Calculated properties

With HSEsol, we obtain for InBi in Fm-3m, #225 an electronic DOS in a window of about ±0.2 eV centered on the Fermi energy of 0.547 states/eV per atom and a Fermi velocity averaged over the Fermi surface of 12.43 10⁵ m/s.
Calculations on Fe6BSi2 in P-62m, #189 ((0001)-plane biaxial strain: +3%) with r2SCAN yield an electronic DOS in a window of about ±0.2 eV centered on the Fermi energy of 0.435 states/eV per atom, a spin polarization P close to the Fermi level of -52.62 %, a highest spin magnetic moment among all atomic sites of 2.498 Bohr magnetons, an energy relative to the unstrained structure of 18.62 meV per atom and an average in-plane stress (tensile positive) of 8.759 GPa.
With PBEsol, we obtain for K3AuS2 in R32 a density ρ of 2.687 g/cm^3, a mean distance to the closest neighbouring atom of 2.682 Å, a cell parameter a of 8.524 Å, a cell length c of 11.15 Å and a mean bond length between the K site and its 2 nearest neighbours of 3.072 Å.
Calculations on Sn3Zn2CdS3Se3 in Cm, #8 with HSE06 yield a mean bond length between the Sn site and its 4 nearest neighbours of 2.840 Å.
Calculations on MoCo7 in Pmmm, #47 with SevenNet-0 (machine-learned potential) yield an incompressibility of 223 GPa.
Calculations on Ba2NiAl in R3m, #160 with r2SCAN yield an electronic DOS in a window of about ±0.2 eV centered on the Fermi energy of 1.105 states/eV per atom, a Fermi velocity averaged over the Fermi surface of 2.746 10⁵ m/s, a c11 of 16.90 GPa, a c12 of 20.68 GPa, a c13 of 5.88 GPa and a c33 of 26.10 GPa.
Calculations on HfTiNb2Si4 in Pmmm with MACE-MPA-0 (machine-learned potential) yield a lowest ω_opt(Γ) (< 0 if imaginary) of -97.49 1/cm.
With SevenNet-0 (machine-learned potential), we obtain for Pt12FeNi2 in I4/m, #87 a polycrystalline shear modulus in the Voigt-Reuss-Hill approximation of 44.03 GPa, a polycrystalline Young's modulus (Hill) of 123.8 GPa, a c11 of 272.2 GPa, a c12 of 183.7 GPa, a c13 of 206.9 GPa and a c33 of 239.0 GPa.
Calculations on HfSiC2 in Pmc21, #26 with HSE06 yield a calculated direct band gap of 1.153 eV.
With HSE06, we obtain for Na2SeS in P63mc a volume per atom of 24 Å3/atom.
With WC, we obtain for CoCu3Al6 in P3m1, #156 an electronic DOS in a window of about ±0.2 eV centered on the Fermi energy of 0.189 states/eV per atom.
With PBEsol+DMFT, we obtain for CaRuSi3 in Cmmm, #65 a largest long-lived d-shell local moment in the paramagnetic state of 0.095 Bohr magnetons, a maximum equal-time d-shell moment of 1.381 Bohr magnetons and a quasiparticle mass enhancement factor m*/m_b of 1.059.
With HSE06, we obtain for KAuCl4 in C2/c, #15 a calculated direct band gap of 3.212 eV.
With r2SCAN, we obtain for V3GeN in Cmcm, #63 ((001)-plane biaxial strain: +3.6%) an electronic DOS in a window of about ±0.2 eV centered on the Fermi energy of 0.721 states/eV per atom, an energy relative to the unstrained structure of 23.61 meV per atom and an average in-plane stress (tensile positive) of 8.911 GPa.
With r2SCAN, we obtain for In4PAs2Sb in I-4 a formation enthalpy of -0.3 eV per atom.
With PBEsol, we obtain for Sc2Cu in I4/mmm, #139 a calculated band gap of 0.0 eV.